Formula	Symmetry	Theory	Result
Sn3SiO12P2	P212121	r²SCAN	electron polaron level depth (E_CBM − ε_pol) 3.53 eV; energy gain on self-trapping of an excess electron 1.35 eV; depth of the self-trapped electron level on Sn 3.53 eV
monoclinic bismuth scandate	-	r²SCAN	electron polaron level depth (E_CBM − ε_pol) 1.79 eV; energy gain on self-trapping of an excess electron 0.20 eV
InNbO3	R-3	r2SCAN+rVV10	electron polaron level depth (E_CBM − ε_pol) 1.16 eV; energy gain on self-trapping of an excess electron 0.49 eV
Pb3TiO6	Cmc21	r2SCAN+rVV10	electron polaron level depth (E_CBM − ε_pol) 1.36 eV; energy gain on self-trapping of an excess electron 0.51 eV